ordered In₀.₅Al₀.₅As₀.₅Sb₀.₅ (No. 11) was studied in PET-OMat-S (machine-learned potential), where its formation energy per atom equals 0.0 eV atom⁻¹.
EuPd₅ (No. 216) was studied in HSE06 (remark: doubtful: it includes the strain energy of another functional's geometry), where its formation energy per atom equals -0.4 eV atom⁻¹.
Nb₆GaSn (No. 200) was studied in N12, where its formation energy per atom equals -0.3 eV atom⁻¹.
Within r2SCAN, Mo₂Co₂Al (No. 71) is found to have a formation energy per atom of 0.1 eV atom⁻¹.
MoPd₂ (No. 71) was studied in r2SCAN-L, where its formation energy per atom equals -0.1 eV atom⁻¹.
Cr3Pd7 (C2/m) (spins ferromagnetic) was studied in OFR2 (remark: doubtful: it includes the strain energy of another functional's geometry), where its formation energy per atom equals 0.0 eV atom⁻¹.
Li₆AsBi (No. 187) was studied in BEEF-vdW, where its formation energy per atom equals -0.6 eV atom⁻¹.
SrZrTeO₆ (No. 149) was studied in LDA (remark: doubtful: it includes the strain energy of another functional's geometry), where its formation energy per atom equals -2.7 eV atom⁻¹.
Within GAM, CoNiV₂Sb₄ (No. 149) (remark: doubtful: it includes the strain energy of another functional's geometry) is found to have a formation energy per atom of 0.2 eV atom⁻¹.
Within SCAN, In2SSe2 (Immm) (remark: doubtful: it includes the strain energy of another functional's geometry) is found to have a formation energy per atom of -0.5 eV atom⁻¹.
In₂Cu₂BiSb (No. 115) was studied in r2SCAN, where its formation energy per atom equals 0.1 eV atom⁻¹.
KCdCO₃H (No. 187) was studied in LDA, where its formation energy per atom equals -1.4 eV atom⁻¹.